{"compound": "orthorhombic Sn3Si6C", "space_group": "Imm2", "system": "+3% (001) biaxial strain, out-of-plane dimension fixed", "method": "DFT-PBEsol", "lowest optical phonon at the zone centre (negative if imaginary) [cm⁻¹]": -101.9}
{"compound": "AgInAt4", "space_group": "I-4", "method": "DFT-PBEsol", "calculated band gap [eV]": 1.0}
{"compound": "rhombohedral MnCo", "space_group": "R-3m", "method": "DFT-PBEsol", "volume [Å³/atom]": 10}
{"compound": "monoclinic Ni5CuB6", "space_group": "Cm", "method": "r2SCAN+rVV10", "energy of formation [eV/atom]": 0.0}
{"compound": "rhombohedral AlRbC2O6", "space_group": "R-3", "method": "mBEEF", "mean electron mass [m_e]": 1.35}
{"compound": "orthorhombic TiSi3C4", "space_group": "Amm2", "method": "PET-OMat-S (machine-learned potential)", "shear modulus (Hill average) [GPa]": 110.7, "Young's modulus (Hill average) [GPa]": 277.5, "Poisson's ratio (Hill average)": 0.253, "longitudinal speed of sound in a polycrystal [km/s]": 10.04, "transverse speed of sound in a polycrystal [km/s]": 5.770, "elastic Debye temperature [K]": 851.6}
{"compound": "rhombohedral CuPdSr2", "space_group": "R3m", "method": "r2SCAN+D3(BJ)", "energy of formation [eV/atom]": -0.3}
{"compound": "orthorhombic TaBa2ScO6", "space_group": "Amm2", "method": "DFT (LDA)", "remark": "doubtful", "volume [Å³/atom]": 13}